Crystal, Space group, Case, experiment, Functional, Remark, Result
Cu3CoPtNi, P4mm, -, -, SevenNet-l3i5 (machine-learned potential), without LO-TO splitting, highest zone-center phonon frequency 296 cm⁻¹
TlIF6, R-3m, -, -, MS2, -, hole mass (harmonic mean over directions) 4.090 m_e; median energy of the optical transitions 7.739 eV
VNi7, P-6m2, -, -, MACE-MPA-0 (machine-learned potential), -, lowest optical phonon at the zone centre (negative if imaginary) 108.0 cm⁻¹
HgI2, C2/m, using the CdI2 cell parameters, "unstrained HgI2 (tetragonal (red), P42/nmc): band gap = 2.1 eV (single crystal)", HSE06+D3(BJ), -, calculated smallest direct gap 2.118 eV
rock-salt SnTe, Fm-3m, -, band gap = 0.18 eV, DFT-HSE06, -, calculated band gap 0.33 eV
TlPbGeO3F, P-6m2, -, -, DFT-r2SCAN, -, calculated smallest direct gap 3.145 eV
CuV2O6, P-1, -, -, DFT-PBEsol, doubtful, mean electron effective mass 3.17 electron masses
rock-salt UAs, -, -, ordered moment = 1.89 μB (for U), r²SCAN-L, -, density of states within about 0.2 eV of the Fermi level 1.659 states/eV per atom; mean Fermi velocity 1.333 10⁵ m/s; spin polarisation near the Fermi level 81.58 %; largest spin moment on one atom 2.618 μB; energy relative to the Pm-3m structure -189.7 meV/atom
In2Ga3P4Sb, R3m, uniaxially strained by -3% along [11-20], -, PET-MAD-S 1.6 (machine-learned potential), -, "energy relative to the unstrained cell 6.565 meV/atom; uniaxial stress, positive in tension -2.898 GPa"
zincblende MgTe, -, uniaxially strained by -3% along [111], -, DFT-r2SCAN, -, onset of strong absorption (10 per μm) 4.080 eV; reflectance at 589 nm 17.50 %; refractive index at 589 nm 2.438; extinction coefficient at 589 nm 0.000; refractive index at 193 nm 2.225; extinction coefficient at 193 nm 2.135
PbSnGePAs, P1, on the lattice of CdSnGePAs, -, DFT-HSE06, -, density of states within about 0.2 eV of the Fermi level 0.253 states/eV per atom
Sn2LaTaO6, R-3, -, -, DFT-PBEsol, -, mean electron effective mass 0.47 electron masses